Computed values

NbTi₂Te₄ (C2/m), under biaxial strain of +0.75% in the (001) plane | PBEsol | total magnetic moment per atom: 0.1 μB per atom
Ga₄Cu₃PdY₂ (P4̄m2) | PBEsol | cell volume per atom: 17 A^3/atom
Zn₃Cd₄MgS₈ (P3m1), uniaxial [0001] strain of +1.6%, laterally clamped | GAM | effective mass of electrons: 0.21 mₑ
HRhS₂ (Pmn2₁), under biaxial strain of +1.6% in the (010) plane | sX-LDA (remark: doubtful: the k-points may have missed a band edge, or a crossing of bands) | calculated smallest valence-to-conduction band gap at the same k-point: 1.596 eV
LuGaAl2O6 (P4/mmm) | r2SCAN | average DOS within approximately ±0.2 eV of the Fermi level: 0.221 states/eV per atom
Zn₃Be₂SSe₄ (I4̄m2) | PBEsol | cell volume per atom: 20 A^3/atom
CdZn₂O₃ (Cmc2₁) | HSE06 | calculated smallest valence-to-conduction band gap at the same k-point: 1.874 eV
BiIn₄ (P3̄m1), shear strain of +2.4% between the [0001] and [112̄0] directions | r2SCAN | calculated band gap Eg: 0.0 eV